First-principles data

* amorphous In-Ga-Zn oxide (In:Ga:Zn = 1:4:1), Ga atom (bonded to 4 O; 3.51 Å from the defect) at an O vacancy holding one H (charge -1; as H on metal; the missing O was bonded to 2 Ga and 1 Zn; nearest metals Ga at 1.3 Å, Ga at 1.7 Å, Zn at 2.1 Å, Ga at 3.0 Å and Ga at 3.5 Å): HSE06 on r2SCAN geometries (remark: such values missed their lab check; a learned potential made the glass; metals trap two of the electrons, and in HSE06 such forms are almost never as stable as charge +1) C_Q (e²qQ/h) of ⁷¹Ga 18.2 MHz
* amorphous gallium-zinc oxide (1:1 Ga:Zn), Ga atom (bonded to 5 O at 1.81 to 2.15 Å), quenched, defect-free, sample ID 8: DFT (r2SCAN) (remark: such values missed their lab check; a learned potential made the glass) C_Q (e²qQ/h) of ⁷¹Ga 16.7 MHz, asymmetry parameter η of the electric field gradient tensor 0.28